LuFe4Ge2 (Pnnm, orthorhombic) / DFT (PBE) / formation energy: -0.3 eV per atom
AlGaNSb (Pc, monoclinic) / DFT (PBE) / formation energy: -0.3 eV per atom